Computed values

* Sr3Ga2O6 (I4/mmm), neutral Ga monovacancy (V_Ga), Ga-rich: DFT (r2SCAN) ΔEf 7.17 eV
* cubic zirconium pyrovanadate (Pa-3), neutral vanadium monovacancy (v_V), V-rich: r2SCAN+U ΔEf 11.06 eV
* Ti2SnO6 (P-31m), neutral Ti monovacancy (V_Ti), Ti-rich: DFT (r2SCAN) ΔEf 14.03 eV
* Y4CuTe3 (Cmmm), neutral Cu vacancy, Cu-rich: DFT (r2SCAN) ΔEf 0.74 eV
* arsenopyrite-type RuSbTe, neutral Te monovacancy (V_Te), Te-rich: r2SCAN+rVV10 ΔEf 4.23 eV
* CuZn2GaTe4 (I-42m), neutral Zn monovacancy (V_Zn), Zn-rich: r2SCAN+rVV10 ΔEf 1.66 eV
* ZnHfN2 (Pna21), neutral Zn vacancy, Zn-rich: DFT (r2SCAN) ΔEf 5.27 eV
* stannite-type CZSiS, neutral Cu monovacancy (V_Cu), Cu-rich: DFT (r2SCAN) ΔEf 0.51 eV
* CoMn2O4 (I41/amd), neutral O vacancy, O-rich: r2SCAN+U ΔEf 4.26 eV
* TlCuHfSe3 (Pnma), neutral Se monovacancy (V_Se), Se-rich: r2SCAN+rVV10 ΔEf 2.91 eV
* ZnMo2O4 (Fd-3m), neutral Mo monovacancy (V_Mo), Mo-rich: r2SCAN+U ΔEf 2.72 eV
* KFeTi3O8 (Cm), neutral Ti vacancy, Ti-rich: r2SCAN+U ΔEf 12.71 eV
* V2SiO5 (Fddd), neutral vanadium monovacancy (v_V), V-rich: r2SCAN+U ΔEf 4.98 eV
* YInSe2 (R-3m), neutral In monovacancy (V_In), In-rich: r2SCAN+rVV10 ΔEf -0.05 eV
* ZrTi2N4 (Cmcm), neutral N monovacancy (V_N), N-rich: DFT (r2SCAN) ΔEf 0.90 eV
* half-Heusler titanium nickel stannide, neutral Ni monovacancy (V_Ni), Ni-rich: DFT (r2SCAN) ΔEf 2.30 eV
* Ag6GeO4(SO4) (I4_1/amd), neutral O monovacancy (V_O), O-rich: DFT (r2SCAN) ΔEf 1.95 eV
* Sc11Ge10 (I4/mmm), neutral Sc monovacancy (V_Sc), Sc-rich: DFT (r2SCAN) ΔEf 2.47 eV
* Y3Ir7B2 (R-3m), neutral Y monovacancy (V_Y), Y-rich: DFT (r2SCAN) ΔEf 3.56 eV
* NaSbBr4 (P2/c), neutral Br monovacancy (V_Br), Br-rich: r2SCAN+rVV10 ΔEf 2.17 eV
* Nb5Pt3 (Cmmm), neutral Nb monovacancy (V_Nb), Nb-rich: DFT (r2SCAN) ΔEf 1.94 eV
* CuAu-I-type MnPd, neutral Mn monovacancy (V_Mn), Mn-rich: DFT (r2SCAN) ΔEf 1.51 eV
* double perovskite La2MgRuO6, neutral O monovacancy (V_O), O-rich: DFT (r2SCAN) ΔEf 4.71 eV
* Ag2MgSnS4 (Pc), neutral S vacancy, S-rich: r2SCAN+rVV10 ΔEf 1.85 eV
* Ti2InN (P63/mmc), neutral N vacancy, N-rich: DFT (LDA) ΔEf 5.43 eV
* Ti4Co4Ge7 (I4/mmm), neutral Ti monovacancy (V_Ti), Ti-rich: DFT (PBEsol) ΔEf 2.38 eV
* ScIn3S6 (R3), neutral In vacancy, In-rich: r2SCAN+rVV10 ΔEf 4.66 eV
* BaCo2(PO4)2 (P-3), neutral O monovacancy (V_O), O-rich: r2SCAN+U ΔEf 4.35 eV
* InAlSb2 (P-4m2), neutral Al monovacancy (V_Al), Al-rich: r2SCAN+rVV10 ΔEf 2.75 eV
* delafossite LuAgO2, neutral O monovacancy (V_O), O-rich: DFT (r2SCAN) ΔEf 4.68 eV
* MnCo7 (Fm-3m), neutral Mn monovacancy (V_Mn), Mn-rich: DFT (r2SCAN) ΔEf 1.98 eV
* MgCdZn2Te4 (I-4), neutral Cd monovacancy (V_Cd), Cd-rich: r2SCAN+rVV10 ΔEf 3.02 eV